Computed values

LAK on r²SCAN geometries run on amorphous In-Zn-O with In:Zn = 1:2, O atom (bonded to 1 In and 3 Zn; 3.11 Å from the defect) at an O vacancy (charge 0; the missing O was bonded to 2 In and 2 Zn; nearest metals In at 1.8 Å, Zn at 1.8 Å, Zn at 2.5 Å, In at 2.7 Å and Zn at 3.1 Å) (remark: such values missed their lab check; a learned potential made the glass) finished: oxygen-17 quadrupolar coupling C_Q = -3.04 MHz
LAK on r²SCAN geometries run on F_O-doped MgZnO2 (Pmc21) at 3.12% site fraction, 1.3×10²¹ F/cm³, ordered alloy, periodic array of neutral dopants, site beside 2 Mg and 2 Zn, at the undoped r2SCAN lattice, site symmetry m, no spin-orbit coupling (remark: not checked against measurements; another form is close in energy, and other methods may prefer it) finished: electron Fermi energy (E_F − E_c) from the unperturbed host band structure at the same carrier concentration = 1.084 eV, rigid-band density of states at the Fermi level of the undoped host at the same electron concentration = 2.3e+21 per eV per cm³
HSE06 run on monoclinic hafnium oxide, substitutional In on the Hf site adjacent to substitutional Nb on the Hf site, charge -1, spin 1/2, about C1 symmetry, nucleus: Hf with 7 O at 2.05 to 2.25 Å, 3.4 Å from the atom with the most spin (remark: hardly checked against measurements for such a metal; the isotropic part lacks core polarization) finished: ¹⁷⁷Hf HFC principal value A_ii (lowest in magnitude) = 4.61 MHz, ¹⁷⁷Hf principal hyperfine coupling constant (middle by magnitude) = 5.34 MHz, hafnium-177 hyperfine interaction tensor eigenvalue farthest from zero = 6.52 MHz
ωB97M-V//r²SCAN+rVV10 run on α-cristobalite SiO2(101) with 4.9 single silanols per nm², reaction O-SiH2Me* + O3 → O-SiHMe(OOOH)* (oxidant's insertion; following O-H* + SiH3Me → O-SiH2Me* + H2; the grafted Si is bonded to one O of the surface), 1.63 nm² cell (remark: not checked against measurements) finished: adsorption energy before reaction (negative if bound) = -0.32 eV, energy of the product relative to the separated reactants = -3.92 eV, reaction energy ΔE, separated reactants → product, at the most favorable site found = -4.29 eV
r²SCAN run on cubic rocksalt (B1) AlN with magnesium and tungsten substituting 37.5% and 12.5% of the cations, respectively, unstressed, disorder represented by a single Al24Mg18W6N48 quasirandom cell (remark: the same calculation in r2SCAN+rVV10 missed its lab check) finished: energy difference from the wurtzite phase, E − E_wurtzite = 8.3 meV per formula unit
optB88-vdW//rev-vdW-DF2 run on adsorbed CH3CHOH on chd-precovered (1.9 nm⁻²) Ru(0001), 1.59 nm² cell, chd: 1,3-cyclohexadiene (remark: the same calculation in rev-vdW-DF2 missed its lab check on clean surfaces) finished: formation energy w.r.t. CH4(g) + H2O(g) + H2(g) = 1.25 eV
r²SCAN on HSE06 geometries run on 4H-silicon carbide, Ir at an interstitial site, 4H polytype, charge 0, spin 1/2, about C1 symmetry, nucleus: Ir with 3 C at 1.93 to 2.15 Å and 5 Si at 2.14 to 2.60 Å, part of the defect, 1.93 Å from the atom with the most spin finished: atomic spin population (Voronoi partitioning) = 0.238 electrons
LAK on r²SCAN geometries run on amorphous 1:4:1 indium-gallium-zinc oxide, O atom (bonded to 1 In and 2 Ga; 2.58 Å from the defect) at interstitial H (charge -1; as a hydroxyl; nearest metals In at 2.4 Å, Ga at 2.5 Å, Ga at 2.7 Å, In at 2.8 Å and In at 2.8 Å) (remark: such values missed their lab check; a learned potential made the glass; metals trap two of the electrons, and in HSE06 such forms are almost never as stable as charge +1; includes a lasting rearrangement of the glass) finished: oxygen-17 quadrupolar coupling C_Q = 5.31 MHz